First-principles data

* P42/nmc tetragonal ZrO2 containing 6.25% scandium and 3.12% tungsten on the metal sites, stress-free, Zr29Sc2WO64 SQS supercell, one configuration: HSE (remark: the same calculation in r2SCAN+rVV10 missed its lab check; the cell is held, and may deform if free) orientationally averaged static dielectric constant, clamped cell 51.9, smallest principal component of the clamped static dielectric tensor 19.4, intermediate principal component of the static permittivity tensor (clamped) 63.2, highest principal static k value at fixed strain 73.1
* monoclinic P21/c Hf0.25Zr0.75O2 with 6.25% cation-site Ca doping and 3.12% of O sites vacant for charge compensation, stress-free, Zr23Hf7Ca2O62 SQS supercell, one configuration: r²SCAN orientationally averaged static dielectric constant, clamped cell 19.1, smallest principal component of the clamped static dielectric tensor 16.1, intermediate principal component of the static permittivity tensor (clamped) 20.2, highest principal static k value at fixed strain 21.2